Ge-fresnoite (TiBa2Ge2O8) (P4bm), (110)-oriented surface, top layer GeO, then 2 O, from the bulk band edges by r²SCAN => electron affinity (EA) 2.35 eV
GaIn2Cu3Se6 (C2), (001)-oriented surface, top layer CuInSe, then Se, from the bulk band edges by HSE => electron affinity (EA) 4.65 eV
CaScO(AsO4) (C2/c), (100) surface, ending in O over O and CaScOAs, from the bulk band edges by r²SCAN => electron affinity (EA) 3.06 eV
ZnCu2SiTe2S2 (C2), (100)-oriented surface, top layer half a plane of Cu, then Te, from the bulk band edges by r²SCAN => electron affinity (EA) 3.49 eV
PbZr3O8 (I-42m), (001) surface, ending in 2 O over PbZr, from the bulk band edges by r²SCAN => electron affinity (EA) 4.90 eV
MgInBr3 (Pnma), (101) surface, ending in Br over In, from the bulk band edges by HSE => electron affinity (EA) 3.89 eV
Nb2SrBa3O9 (P-3m1), (01-11)-oriented surface, top layer Ba, then O, from the bulk band edges by r²SCAN => electron affinity (EA) 0.61 eV
MgSrF4 (Cmc21), (100)-oriented surface, top layer MgSrF4, then MgSrF4, from the bulk band edges by r²SCAN => electron affinity (EA) 0.13 eV
TiGeO4 (Cmmm), (010) surface, ending in O over TiGeO2, from the bulk band edges by r²SCAN => electron affinity (EA) 6.47 eV
Cu3CaO4 (Pm-3n), (100)-oriented surface, top layer half a plane of CaCu2, then CuO4, from the bulk band edges by HSE => electron affinity (EA) 1.28 eV
Rb2MnTe2 (Ibam), (130) surface, ending in Rb over half a plane of Te and RbTe, from the bulk band edges by r2SCAN+rVV10 => electron affinity (EA) 0.76 eV
monoclinic NbAlO4, (001)-oriented surface, top layer O, then AlO, from the bulk band edges by HSE => electron affinity (EA) 3.31 eV
CaSiP2 (I-42d), (101)-oriented surface, top layer half a plane of P, then Ca, from the bulk band edges by r²SCAN => electron affinity (EA) 2.57 eV
Ag2SiS3 (Cc), (010)-oriented surface, top layer S, then SiS, from the bulk band edges by HSE => electron affinity (EA) 3.72 eV
KZn(HPO4)(H2PO4)·H2O (P-1), (001)-oriented surface, top layer H, then H2O2, from the bulk band edges by HSE => electron affinity (EA) 1.64 eV
β-AlGaO3, (001)-oriented surface, top layer O, then Al, from the bulk band edges by r²SCAN => electron affinity (EA) 4.46 eV
SnPO3F (P21/c), (121) surface, ending in 2 O over O, from the bulk band edges by HSE => electron affinity (EA) 2.64 eV
Sm(SeO3)Cl (Pnma), (101) surface, ending in O over Se, from the bulk band edges by r²SCAN (remark: 4f levels left out) => electron affinity (EA) 2.83 eV
Ca2ScWO6 (P21/c), (010) surface, ending in O over O and Ca, from the bulk band edges by HSE => electron affinity (EA) 3.07 eV
C7H8CuIN2O (P-1), (01-1)-oriented surface, top layer H (out of OH2), then OH (out of OH2) and CH, from the bulk band edges by HSE => electron affinity (EA) 2.66 eV
C12H24Br2FeN24O6 (P-1), (1-10) surface, ending in H (out of 3 H) over BrO, 2 H (out of 3 H) and H, from the bulk band edges by HSE => electron affinity (EA) 3.95 eV
CaZnC2O6 (R-3), (0001)-oriented surface, top layer half a plane of Zn, then CO3, from the bulk band edges by r²SCAN => electron affinity (EA) 1.79 eV
MgCo2S4 (Fd-3m), (110) surface, ending in S over Co, from the bulk band edges by HSE => electron affinity (EA) 5.08 eV
TiSe3 (P21/m), (100)-oriented surface, top layer Se, then Ti, from the bulk band edges by HSE => electron affinity (EA) 4.36 eV